{"formula": "adsorbate-free β-Si₃N₄(0001)", "case": "surface N atom (bonded to 2 Si, and to Hf of the adsorbate; 0.3 Å below the adsorbate-free surface's top heavy atom; one of 3 alike) beside intact adsorbed HfCl4, areal coverage of 0.67 per square nanometer", "xc": "r2SCAN+rVV10", "remark": "the surface is metastable, as it has a lower form; partly dissociated, with a bond stretched by over 18%", "shortest N–Si bond length [angstrom]": 1.69, "d_max(N–Si) [angstrom]": 1.75, "length of the N-Hf bond to the adsorbed species [angstrom]": 2.21}